When tetragonal Pb2TaO4 (I4/mmm, tetragonal) (under 2 GPa) is calculated with DFT (r2SCAN), the calculated energy gap is 0.00 eV. We ran r²SCAN+rVV10+SOC on TiSeTe (C2/m) and found that its DOS near E_F (about ±0.2 eV) is 0.297 states/eV per atom. We ran DFT (LDA) on tetragonal Rb4SSe (P4/mmm, tetragonal) and found that its calculated energy gap is 1.62 eV. We ran DFT (PBEsol) on tetragonal SrPbS2 (P4/mmm, tetragonal) and found that its calculated minimum direct band gap is 0.754 eV.